compound & system & functional & remark & vibrational frequency in the harmonic approximation [cm^-1] \\
\hline
α-cristobalite SiO$_2$(101) surface with 4.9 single silanol groups per nm² & band of the Si-O stretch of OH bonded to Hf and Si (mixed with the motion of the slab's own bonds; one mode per cell) at the reacting site after the step B-O-H* + HfCl4 → B-O-HfCl3* + HCl (earlier: BCl3 binds at O-H and loses Cl as HCl, then H2O replaces the grafted group's Cl with OH, releasing HCl (twice)), in-plane cell area of 1.6 nm² & r2SCAN+rVV10 & such values missed their lab check in r2SCAN+rVV10; the product may have lower forms & 879 \\